DFT results

At the DFT (r2SCAN) level, CaCdSi2N4 (space group I-4) (remark: without LO-TO splitting) shows a highest-frequency Γ mode without LO–TO splitting of 931 cm⁻¹.